Q: What does r2SCAN give for a (100)-oriented surface of tantalum niobium silicide Ta2NbSi2 (space group P4/mbm) (6.7 Å thick film)?
A: The mean nearest-neighbour (NN) spacing is 2.528 Å, the vertical distance between the film's topmost and bottommost nuclei is 5.190 Å and the minimum interatomic distance is 2.456 Å.

Q: What does r2SCAN give for a (100)-oriented surface of Ag-Cu compound AgCu5 (space group Cmmm) (10.9 Å thick film)?
A: The mean nearest-neighbour (NN) spacing is 2.510 Å, the vertical distance between the film's topmost and bottommost nuclei is 9.517 Å and the minimum interatomic distance is 2.427 Å.

Task: estimate the r2SCAN result for a (110)-oriented surface of Ir-Rh-In compound IrRhIn2 (space group Fm-3m) (4.5 Å thick film).
Answer: mean nearest-neighbour (NN) spacing 2.769 Å, vertical distance between the film's topmost and bottommost nuclei 2.616 Å and minimum interatomic distance 2.764 Å

Q: What does r2SCAN give for the (100) surface of TiAu4 (space group I4/m) (6.5 Å film)?
A: The mean nearest-neighbour (NN) spacing is 2.746 Å, the vertical distance between the film's topmost and bottommost nuclei is 5.587 Å and the minimum interatomic distance is 2.729 Å.